Computed values

an O vacancy near the interface of amorphous Al2O3 on amorphous In3GaZn2O8, 3.2 Å into the amorphous Al2O3 from interface 1, at a site bonded to 3 Al
functional: HSE06
remark: one site in one model; one charge is only metastable; not converged with the cell's size; a lower structure may be missing; this method missed its lab check; includes rebonding
unrelaxed trap level (+1 → +2, initial-state geometry) above the valence band top of amorphous In3GaZn2O8: 0.84 eV
relaxation energy after the vertical transition from charge +1 to +2: 3.59 eV
mass-weighted atomic displacement on charge capture or emission, ΔQ (+2/+1): 14.4 amu^½ Å

the gas-phase dissociative ionization e⁻ + ScO(OH) → ScO + OH⁺ + 2 e⁻
functional: r2SCAN-D4//ωB97X-D3(BJ)
remark: not checked against measurements
thermochemical threshold at 0 K: 17.72 eV

SiF adsorbate layer on the Si termination of ZrSi2(021) (axis convention c < a < b), 0.92 nm² of surface per periodic cell
functional: rev-vdW-DF2
remark: not checked against measurements; lies above a mixture of thinner and denser layers in rev-vdW-DF2
ΔEf per adsorbate at θ = 13.1 nm⁻² (ref. HF(g), SiH4(g), H2(g)): -1.08 eV

reaction Zn(hfac)* → Zn* + hfac* on Ir(111), hfac: hexafluoroacetylacetonate
functional: r2SCAN+rVV10//rev-vdW-DF2
remark: this method puts whole depositions too far uphill
ΔE_rxn (species adsorbed separately): 0.38 eV

tin–mercury neutral-atom pair in isolation, lowest-energy spin-unrestricted solution found
functional: scalar-relativistic r2SCAN
S² expectation value at an internuclear distance of 0.9 Å: 0.00
S² expectation value at an internuclear distance of 1 Å: 0.00
S² expectation value at an internuclear distance of 1.1 Å: 0.00
S² expectation value at an internuclear distance of 1.2 Å: 2.01
S² expectation value at an internuclear distance of 1.3 Å: 2.01
S² expectation value at an internuclear distance of 1.4 Å: 2.01

bare Ru(0001) slab, Cl atom (bonded to H, and to Ru of the surface) of intact adsorbed HCl, adsorbed at a surface density of 0.99 × 10¹⁴ per cm²
functional: PBEsol ΔSCF on r2SCAN+rVV10 geometries
remark: at best metastable, as a reacted form is lower
chlorine 2p3/2 electron binding energy below the Fermi level after calibration against a single experimental peak: 200.37 eV

gas-phase dissociative electron attachment e⁻ + ZrCl4(SMe2) → ZrCl4⁻ + Me2S
functional: PBE0-D3(BJ)//ωB97X-D3(BJ)
remark: not checked against measurements
thermochemical threshold at 0 K: -0.78 eV

aqueous cleavage of the Si-F bond of Si(OSiH3)3-F (a cluster model of fluorinated SiO2) by HO2⁻ (keeping its O-O bond), 3 extra explicit H2O, [etchant] = 1 M, associative pathway
functional: LC-ωPBE-D3(BJ)/SMD//B3LYP-D4
remark: this method missed its lab check
Gibbs free energy of activation ΔG‡ at 25 °C for the greatest climb from the reactants or any previously reached minimum: 32.0 kJ mol⁻¹
per-bond log10 TST rate (rate in s⁻¹) for 1 M etchant at T = 25 °C: 7.2

CHCHCHC adsorbed on the Rh(111) surface precovered with 3.0 × 10^14 I atoms/cm², 1.01 nm² of surface per periodic cell
functional: rev-vdW-DF2
Bader net charge Q_ads: -0.55 e
change in work function due to adsorption: -0.28 eV
highest unscaled harmonic adsorbate frequency ω_max: 3060 cm-1

the reaction SiCl3F* → SiCl3* + F* on Si-terminated PtSi(011) (axes b < a < c)
functional: harmonic transition-state theory on rev-vdW-DF2
remark: this method missed its lab check on barriers
log10(kf/s⁻¹) at 200 °C: 2.6
log10(kf/s⁻¹) at 300 °C: 4.3
log10(kf/s⁻¹) at 400 °C: 5.5
base-10 logarithm of the per-site reverse rate constant in s⁻¹ at 300 °C and unit coverages: -6.6
common logarithm of the reaction probability per molecule striking the surface from the gas at 300 °C: -8.8

a regular Si-O bond near the interface of HfO2/SiO2 on Si0.75Ge0.25(001) strained to Si, 0.5 Å into the amorphous SiO2 from interface 1, the upper (001) face of Si0.75Ge0.25 against SiO2, total charge 0, reaction: Si-O + H2 → Si-H + H-O
functional: RPBE + transition-state theory with a kT/h prefactor
remark: one path at one site in one model; may include a change elsewhere in the stack; not checked against measurements
log10 of the backward rate constant in s⁻¹, including ZPE correction, at 125 °C: 4.0
log10 of the backward rate constant in s⁻¹, including ZPE correction, at 400 °C: 7.9

SnS-structured monolayer SnTe, ε_biaxial = -2%, homogeneous +P to −P switching, clamped cell
functional: r²SCAN
remark: not checked against measurements
energy barrier ΔE for ferroelectric switching: 10.72 meV per 4-atom cell